B2 NiAl (space group Pm3̄m, No. 221), (110) face, 8.0 Å slab
functional: LDA
remark: doubtful: the k-mesh, or the interpolation on it, may be too coarse
density of states N(E) averaged over approximately EF ± 0.2 eV: 0.509 states/eV per atom